Simulation summary

DD-PBE0 on HSE06 geometries gives Os on Ti's site in rutile TiO2 (space group P42/mnm) (charge 0, spin 1, about D2h symmetry, nucleus: Ti with 6 O at 1.92 to 1.97 Å, 3.59 Å from the atom with the most spin, mean of 4 alike) (remark: not checked against measurements) a quadrupole coupling constant eQV_zz/h for titanium-47 of -13.4 MHz. HSE06 predicts that cobalt at the titanium position (CoTi) in antiferrodistortive strontium titanate (charge -1, spin 2, about C1 symmetry, nucleus: Ti with 6 O at 1.88 to 2.05 Å, 3.89 Å from the atom with the most spin) (remark: not checked against measurements; the ground state is unsure; some of the distortion may be the host's own) has a quadrupole coupling constant eQV_zz/h for titanium-47 of 4.54 MHz and a quadrupole asymmetry parameter of 0.79. PBEsol on HSE06 geometries gives an interstitial titanium atom (Ti$_{i}$) in diamond-cubic germanium (space group Fd-3m) (at the measured lattice, charge +2, spin 1, about C3v symmetry, nucleus: Ti with 10 Ge at 2.57 to 2.93 Å, part of the defect and with the most spin) (remark: not checked against measurements) a quadrupole coupling constant eQV_zz/h for titanium-47 of 9.86 MHz. HSE06 predicts that N on O's site next to Ti on Hf's site in HfZrO4 (space group Pc) (polar orthorhombic phase, Hf and Zr in alternate (001) planes, charge 0, spin 1/2, on the O site with 2 Hf and 1 Zr at a mean 2.11 Å, about C1 symmetry, nucleus: Ti with 1 N at 1.94 Å and 6 O at 2.02 to 2.32 Å, part of the defect, 1.94 Å from the atom with the most spin) (remark: not checked against measurements; this charge is never the stable one) has a quadrupole coupling constant eQV_zz/h for titanium-47 of 32.1 MHz and a quadrupole asymmetry parameter of 0.83.